DFT results

trigonal ZrHfN2 (space group P-3m1) by DFT (PBE) → average DOS within approximately ±0.4 eV of the Fermi level 0.247 states/eV per atom
Al2Bi2Te3 (space group R-3m), Se substituting for Te (3-fold site), 1 in 12 by DFT (PBEsol) → average DOS within approximately ±0.4 eV of the Fermi level 0.272 states/eV per atom
monoclinic TaS3 (space group P21/m), P substituting for S (site 6 of 9), 1 in 36 by optB88-vdW → average DOS within approximately ±0.4 eV of the Fermi level 0.124 states/eV per atom
B11 TiAg (space group P4/nmm), In substituting for Ag, 6.25% In by DFT (PBEsol) → average DOS within approximately ±0.4 eV of the Fermi level 0.579 states/eV per atom
cubic cobalt metal (space group Fm-3m), neutral Va_Co, supercell size: 27 atoms by DFT (PBEsol) → average DOS within approximately ±0.4 eV of the Fermi level 1.178 states/eV per atom, spin polarization ratio near the Fermi energy -51.51 %, total spin magnetic moment of the cell 41.26 Bohr magnetons, maximum spin magnetic moment on a single atom 1.657 Bohr magnetons
orthorhombic TiZrHf2N4 (space group Cmmm), O_N (next to 4 Hf, 1 Ti and 1 Zr), doped with 25% oxygen by DFT (PBEsol) → average DOS within approximately ±0.4 eV of the Fermi level 0.373 states/eV per atom
Ge2SiC (space group P3m1), neutral Si-on-Ge antisite (next to 3 C and 1 Si), 36-atom cell by GFN1-xTB (tight binding) → average DOS within approximately ±0.4 eV of the Fermi level 0.186 states/eV per atom
NbTi3Si3Ge (space group Pm), neutral Ge-on-Si antisite (site 3 of 3), 32-atom cell by DFT (PBEsol) → average DOS within approximately ±0.4 eV of the Fermi level 0.586 states/eV per atom